Calculated properties

tetragonal TaTiO4 in I4_1md, tetragonal | r²SCAN+U | thermal pressure at 300 K (a): 2.0 MPa/K | thermal pressure at 300 K (b): 2.0 MPa/K | thermal pressure at 300 K (c): 2.7 MPa/K
orthorhombic Na2Al2Si3O10·2H2O in Fdd2, orthorhombic | r2SCAN | vibrational free energy (50 K): 127 meV/atom | vibrational free energy (100 K): 126 meV/atom | vibrational free energy (200 K): 119 meV/atom | vibrational free energy (298 K): 106 meV/atom | vibrational free energy (600 K): 37 meV/atom | vibrational free energy (1000 K): -102 meV/atom
rhombohedral FeNi2SbO6 in R3, rhombohedral, at T = 600 K | r²SCAN+U | frequency below which heat is carried (50%): 75 cm-1 | frequency below which heat is carried (90%): 194 cm-1
In3AsTe3 in Cm, at 600 K | r²SCAN+rVV10 | frequency below which heat is carried (50%): 33 cm-1 | frequency below which heat is carried (90%): 60 cm-1